First-principles data

| compound | space group | functional | result |
|---|---|---|---|
| HfTi4Nb2 | R-3m, No. 166 | r2SCAN | Hf 5d PDOS at E_F (states/eV/Hf atom) 0.93; Ti 3d PDOS at E_F (states/eV/Ti atom) 1.01; Nb 4d PDOS at E_F (states/eV/Nb atom) 0.87 |
| TaMn2Ga5 | I4/mmm, No. 139 | r2SCAN | Ta 5d PDOS at E_F (states/eV/Ta atom) 0.69; Mn 3d PDOS at E_F (states/eV/Mn atom) 0.61; Ga 4s PDOS at E_F (states/eV/Ga atom) 0.057; Ga 4p PDOS at E_F (states/eV/Ga atom) 0.16 |
| Mg2RhIrO8 | Cmmm, No. 65 | r2SCAN | Rh 4d PDOS at E_F (states/eV/Rh atom) 0.13; Ir 5d PDOS at E_F (states/eV/Ir atom) 0.15; O 2p PDOS at E_F (states/eV/O atom) 0.059 |
| NaLi3U2Se6 | C2/m, No. 12 | r2SCAN | U 6d PDOS at E_F (states/eV/U atom) 0.12; U 5f PDOS at E_F (states/eV/U atom) 1.71; Se 4p PDOS at E_F (states/eV/Se atom) 0.049 |
| HfPSe | P4/nmm, No. 129 | r²SCAN+rVV10 | Hf 5d PDOS at E_F (states/eV/Hf atom) 0.43; P 3p PDOS at E_F (states/eV/P atom) 0.10; Se 4p PDOS at E_F (states/eV/Se atom) 0.084 |
| EuAcMg2 | P4/mmm, No. 123 | r2SCAN | Eu 5d PDOS at E_F (states/eV/Eu atom) 0.72; Eu 4f PDOS at E_F (states/eV/Eu atom) 0.22; Ac 6d PDOS at E_F (states/eV/Ac atom) 1.23; Ac 5f PDOS at E_F (states/eV/Ac atom) 0.16 |
| Sc2RuPdC | P4/mmm, No. 123 | r2SCAN | Sc 3d PDOS at E_F (states/eV/Sc atom) 0.47; Ru 4d PDOS at E_F (states/eV/Ru atom) 0.53; Pd 4d PDOS at E_F (states/eV/Pd atom) 0.28; C 2p PDOS at E_F (states/eV/C atom) 0.18 |
| Pd3Se | Immm, No. 71 | r2SCAN | Pd 4d PDOS at E_F (states/eV/Pd atom) 0.65; Se 4p PDOS at E_F (states/eV/Se atom) 0.68 |